DFT results

Formula  Space group  System  Theory  Remark  Smallest-magnitude principal component of A(²⁷Al) [MHz]  Intermediate-magnitude principal value of the ²⁷Al hyperfine tensor [MHz]  Principal ²⁷Al hyperfine coupling of largest magnitude [MHz]
wurtzite AlN  P63mc  Ge on Al's site next to Zr on Al's site, charge +1, spin 1/2, about Cs symmetry, nucleus: Al with 4 N at 1.87 to 1.93 Å, 3.0 Å from the atom with the most spin  HSE  this charge is never the stable one; the isotropic part lacks core polarization  20.2  20.8  21.7